Calculated properties

Calculations on the (0001) face of Pd₃Se₂ (R32) (13.0 Å thick film) with PBEsol yield a surface formation energy of 1.2 J/m².
With PBEsol, we obtain for a neutral Sc-on-Li antisite in LiScPdSn (F-43m) (32-atom cell) (remark: doubtful: the moment doesn't fit the electron count, so bands are partly filled on this k-mesh) a total magnetization of the cell of 1.334 μB and a max. atomic spin moment m_s of 0.496 μB.
With LDA, we obtain for the (10-10) surface of CaCd2 (P63/mmc) (15.4 Å film) a DOS near E_F (about ±0.2 eV) of 0.564 states/eV per atom.
With vdW-DF-C09, we obtain for the (010) face of AuY₆Se₅ (C2/m) (18.2 Å thick film) a workfunction of 2.7 eV.
Calculations on Al on the Ge site in TiCuGe (I4/mmm) (1 out of 18) with r2SCAN+D3(BJ) yield a ΔE_sub of 0.9 eV.
With B3LYP, we obtain for Ge (P-3m1) (remark: doubtful: the run may have ended in a false, metastable or unconverged electronic or spin state) a theoretical largest eigenvalue gap in the neighborhood of the Fermi level of 0.434 eV and a theoretical energy separation between the highest filled and lowest empty states of 0.434 eV.
Calculations on Re on the Zn site in ilmenite-type zinc metagermanate (1 out of 8) with PBE0-1/3 (remark: doubtful) yield a theoretical largest eigenvalue gap in the neighborhood of the Fermi level of 3.414 eV.
Calculations on Tl₃NaBr₄ (Cmmm) with HSE06 yield a theoretical largest eigenvalue gap in the neighborhood of the Fermi level of 2.741 eV and a theoretical energy separation between the highest filled and lowest empty states of 2.741 eV.
With PBEsol, we obtain for In₄IrSc₅ (P4/mmm) a C33 of 113.7 GPa, a C44 of 65.09 GPa, a max. atomic spin moment m_s of 0.352 μB, a Poisson's ratio (Hill) of 0.281, a longitudinal sound velocity v_l (polycrystalline) of 4.454 km/s and a polycrystalline shear wave velocity of 2.456 km/s.
With MACE-MPA-0 (machine-learned potential), we obtain for a neutral Zn antisite on the Cd site (site 1 of 2) in Zn₃Cd₂Mg₃O₈ (P3m1) (64 atoms per supercell, pure elements as reference) a formation energy of -1.0 eV.
With HISS, we obtain for Pt4LiCu11 (Ama2) (far pair) a DOS near E_F (about ±0.4 eV) of 0.218 states/eV per atom.
Calculations on a neutral interstitial C atom in CuNi₄Ta (F4̄3m) (24 atoms per supercell, pure elements as reference) with PBEsol yield a formation energy of 2.1 eV.
With PBEsol, we obtain for Na on the Sr site (12-fold site) in Ruddlesden–Popper Ti₂Sr₃O₇ (1 out of 6) a total magnetization of the cell of 0.997 μB and a max. atomic spin moment m_s of 0.146 μB.
Calculations on Y on the La site in SnFeLa₂O₆ (R3̄) (1 out of 6) with BEEF-vdW (remark: not the ground state; doubtful: it includes the strain energy of another functional's geometry) yield a ΔE_sub of 0.2 eV.
Calculations on the (110) face of NiFe₂Mn (P4mm) (6.9 Å thick film) with r²SCAN (remark: doubtful) yield a workfunction of 4.5 eV.
With HSE06, we obtain for the (110) surface of BaAu2InSn (P4/nmm) (7.3 Å film) (remark: doubtful: it includes the strain energy of another functional's geometry) a surface formation energy of 0.6 J/m².